SnPb5Se8 (C2/m)
functional: MACE-MPA-0 (machine-learned potential)
remark: doubtful: it includes the strain energy of another functional's geometry
enthalpy of formation: -0.41 eV/atom

Hf4SbAsP2 (P-6m2)
functional: DFT (PBEsol)
enthalpy of formation: -1.16 eV/atom

Na6TeSeH2 (Fm-3m)
functional: HSE06 hybrid DFT
enthalpy of formation: -0.74 eV/atom

Hf2TaMoGe2 (Pmc21)
functional: DFT (PBEsol)
enthalpy of formation: -0.66 eV/atom

Mg2Sr3BaS4Br4 (Amm2)
functional: AM05
remark: doubtful: it includes the strain energy of another functional's geometry
enthalpy of formation: -2.02 eV/atom

Sc5As4Se (Immm)
functional: HSE06 hybrid DFT
remark: doubtful: it includes the strain energy of another functional's geometry
enthalpy of formation: -1.69 eV/atom

GaIn2TeSe2 (Cm)
functional: r²SCAN+D4
remark: doubtful: it includes the strain energy of another functional's geometry
enthalpy of formation: -0.57 eV/atom

SnAg2La (P63/mmc)
functional: optB88-vdW
remark: doubtful: it includes the strain energy of another functional's geometry
enthalpy of formation: -0.36 eV/atom

SnTa5 (Cmmm)
functional: MS-B86bl
remark: doubtful: it includes the strain energy of another functional's geometry
enthalpy of formation: -0.04 eV/atom

Ta2Si3C5 (Cm)
functional: r²SCAN+rVV10
remark: doubtful: it includes the strain energy of another functional's geometry
enthalpy of formation: -0.03 eV/atom

VTi2Se6 (C2/m), two-dimensional crystal, 1 layer
functional: r²SCAN+D3(BJ)
remark: doubtful: it includes the strain energy of another functional's geometry
enthalpy of formation: -1.04 eV/atom

InHg2AgSe4 (I-42m)
functional: r2SCAN meta-GGA
enthalpy of formation: -0.39 eV/atom

Sr2CaPdAl3Ge2 (Amm2)
functional: DFT-LDA
enthalpy of formation: -0.64 eV/atom

ZrInSb2 (Amm2)
functional: AM05
remark: doubtful: it includes the strain energy of another functional's geometry
enthalpy of formation: -0.37 eV/atom

MnCrV2 (Fm-3m)
functional: vdW-DF2
remark: doubtful: it includes the strain energy of another functional's geometry
enthalpy of formation: -0.17 eV/atom

As2Se3 (Pnma)
functional: rev-vdW-DF2
enthalpy of formation: -0.10 eV/atom
observed: As2Se3 (phase not stated): formation enthalpy -102.6 kJ/mol

HfBi2FeO6 (P21/c)
functional: HSE06 hybrid DFT
enthalpy of formation: -1.89 eV/atom

Ba4In2Te3Se5 (P1)
functional: r2SCAN meta-GGA
enthalpy of formation: -1.50 eV/atom

CuNiYLa (Amm2)
functional: r2SCAN meta-GGA
enthalpy of formation: -0.26 eV/atom

In3TeSeS2 (P-1)
functional: DFT-LDA
remark: doubtful: it includes the strain energy of another functional's geometry
enthalpy of formation: -0.56 eV/atom

Mg5STe4 (I-4m2)
functional: SCAN
remark: doubtful: it includes the strain energy of another functional's geometry
enthalpy of formation: -1.10 eV/atom

Ag3AuSn2Ti2Te8 (C2)
functional: r2SCAN meta-GGA
enthalpy of formation: -0.28 eV/atom

Sn3Ti2S6Se4 (C2/m)
functional: TM
remark: doubtful: it includes the strain energy of another functional's geometry
enthalpy of formation: -0.76 eV/atom

NbCl4 (C2/m)
functional: DFT-LDA
remark: doubtful: it includes the strain energy of another functional's geometry
enthalpy of formation: -1.55 eV/atom
observed: formation enthalpy -694.5 kJ/mol, or -1.44 eV/atom (298 K)